Calculated properties

[r2SCAN on r2SCAN+rVV10 geometries] hydroxylated m-ZrO2(-111) slab with 4.5 bridge-bonded OH per nm² of surface, O atom (bonded to C; one of 5 alike) of intact adsorbed Mo(CO)6, coverage 0.75 × 10¹⁴ cm⁻²: Bader charge of O (ground state) = -1.14 e, Bader charge of O (with the core hole, counting its charge) = -0.68 e, adsorbate's gain of Bader electrons with the core hole (which overstates the charge transfer) = 0.08, range of the initial-state O 1s shifts over the like atoms (highest less lowest) = 0.10 eV
[DFT (r2SCAN)] corundum (aluminum(III) oxide), C incorporated on the Al sublattice neighboring C incorporated on the O sublattice (CAl–CO), in the q = +3 charge state: Bader charge of O (one atom 3.7 Å from the defect's centre) = -1.68 e
[r2SCAN on r2SCAN+rVV10 geometries] clean Si(100)-p(2×2) surface with asymmetric dimers, O atom (bonded to C) of intact adsorbed CO2, coverage 0.85 × 10¹⁴ cm⁻²: Bader charge of O (ground state) = -1.14 e
[DFT (r2SCAN)] InGaZnO4 (P2/m), F on O's site next to Mg on Zn's site, Ga and Zn ordered in rows, charge +1, on the O site with 1 Zn at 1.98 Å and 3 In at 2.15 to 2.17 Å, atom: O with 2 Ga at 1.89 Å, 1 Mg at 1.95 Å and 1 Zn at 2.40 Å, 2.0 Å from the defect: Bader charge of O (ground state) = -1.37 e, change in the Bader charge of O (from the perfect crystal) = -0.07 e
[DFT (r2SCAN)] hafnium zirconate (Pc), O vacancy defect neighboring an O vacancy defect (VO–VO), polar orthorhombic phase, Hf and Zr in alternate (001) planes, charge -2, on the O site with 2 Hf at 2.04 to 2.13 Å and 1 Zr at 2.17 Å and the O site with 2 Hf at 2.13 to 2.25 Å and 2 Zr at 2.13 to 2.26 Å, atom: O with 2 Hf at 2.06 to 2.15 Å and 2 Zr at 2.06 to 2.82 Å, 4.4 Å from the defect (remark: the vacancy's electrons may be shared out unevenly): Bader charge of O (ground state) = -1.31 e, change in the Bader charge of O (from the perfect crystal) = 0.03 e
[r2SCAN on r2SCAN+rVV10 geometries] dried amorphous SiO2 substrate with exposed, strained silicon sites and 1.4 × 10¹⁴ free OH groups per cm², O atom (bonded to Ru, and to Si of the surface) of intact adsorbed RuO4, coverage 0.69 × 10¹⁴ cm⁻² (remark: one small patch, and a learned potential made the glass; the surface is metastable, as it has a lower form): Bader charge of O (ground state) = -0.97 e
[r2SCAN on r2SCAN+rVV10 geometries] clean (-111) face of HfO2 in the monoclinic phase, surface O atom (bonded to 3 Hf, and to Hf of the adsorbate; 0.5 Å below the adsorbate-free surface's top heavy atom; one of 2 alike) beside the adsorbed product of the step Hf(NMe2)4 → Hf(NMe2)3* + NMe2*, coverage 0.76 × 10¹⁴ cm⁻² (remark: the product may have lower forms): Bader charge of O (ground state) = -1.37 e, Bader charge of O (with the core hole, counting its charge) = -0.83 e, range of the initial-state O 1s shifts over the like atoms (highest less lowest) = 0.12 eV
[DFT (r2SCAN)] sinoite (disilicon dinitride oxide), B incorporated on the Si sublattice neighboring P incorporated on the Si sublattice (BSi–PSi), charge 0, atom: O with 1 P at 1.48 Å, 1.5 Å from the defect: Bader charge of O (ground state) = -1.48 e, change in the Bader charge of O (from the perfect crystal) = 0.16 e
[DFT (r2SCAN)] wurtzite ZnO (P63mc), N on O's site next to Si on Zn's site, charge +1: Bader charge of O (one atom 2.1 Å from the defect's centre) = -1.48 e, Bader charge of O (mean over 2 atoms 2.2 Å from the defect's centre) = -1.48 e, Bader charge of Zn (mean over 3 atoms 2.5 Å from the defect's centre) = 1.24 e, Bader charge of Zn (one atom 3.0 Å from the defect's centre) = 1.28 e, Bader charge of O (one atom 3.1 Å from the defect's centre) = -1.27 e, Bader charge of Zn (mean over 2 atoms 3.3 Å from the defect's centre) = 1.28 e
[r2SCAN on r2SCAN+rVV10 geometries] adsorbate-free Ir(111), O atom (in MoO2; bonded to Mo, and to Ir of the surface) of the adsorbed product of the step MoO2Cl* → MoO2* + Cl* (earlier: MoO2Cl2 dissociates at its bond to Cl), coverage 0.98 × 10¹⁴ cm⁻² (remark: the product may have lower forms): Bader charge of O (ground state) = -0.89 e, Bader charge of O (with the core hole, counting its charge) = -0.65 e, adsorbate's gain of Bader electrons with the core hole (which overstates the charge transfer) = 0.88
[DFT (r2SCAN)] bixbyite diindium trioxide (Ia-3), Be incorporated on the In sublattice (BeIn), charge -1, on the In site with 6 O at 2.13 to 2.23 Å, atom: O with 1 Be at 1.62 Å and 3 In at 2.22 to 2.31 Å, 1.6 Å from the defect: Bader charge of O (ground state) = -1.44 e, change in the Bader charge of O (from the perfect crystal) = -0.15 e